La3Ga (Pm-3m): calculated and measured properties

### Superconducting temperature
| source | value | notes |
|---|---|---|
| measured | 5.84 K | Cu3Au type |
| r2SCAN | 16 K | calculated |
| anisotropic Eliashberg theory in PBEsol | 11.7 K | calculated |
| isotropic Eliashberg theory in PBEsol | 11.6 K | calculated |
| r2SCAN, by Allen and Dynes formula | 16 K | calculated |
| anisotropic Eliashberg theory in r2SCAN | 16.1 K | calculated |
| isotropic Eliashberg theory in r2SCAN | 16.1 K | calculated |
| r2SCAN, by McMillan's formula | 11 K | calculated |

### Band gap
| source | value | notes |
|---|---|---|
| measured | 0 eV | Cu3Au type, a metal, no gap |
| PBEsol | 0.00 eV | calculated |
| r2SCANh | 0.00 eV | calculated |
| r2SCAN | 0.00 eV | calculated |
| PW91 | 0.00 eV | calculated |
| LDA (VWN) | 0.00 eV | calculated |
| PBE | 0.00 eV | calculated |
| r2SCAN+rVV10 | 0.00 eV | calculated |